DFT results

Compound & Symmetry & Case & Method & Remark & Dislocation binding energy with the Fermi level at the middle of the band gap, positive if attractive, defect charge +1 in the bulk and -1 at the dislocation core [eV] & Defect–dislocation interaction energy at defect charge q = +1, with attraction counted as positive [eV] & Defect–dislocation interaction energy at defect charge q = -1, with attraction counted as positive [eV] \\
\hline
carborundum (SiC) & #186 & interstitial B at the core of the basal 90° Shockley partial dislocation with C core atoms, 4H polytype, Burgers vector 1/3⟨1-100⟩, line along ⟨11-20⟩, glide plane (0001), core structure: glide set, with the double-period reconstruction, one defect per 12.3 Å of line & HSE06 on r²SCAN geometries & the same calculation in r2SCAN missed its lab check in Si; the core shifts or is rebuilt, so it depends on the defects' spacing & 5.05 & 4.62 & 7.13 \\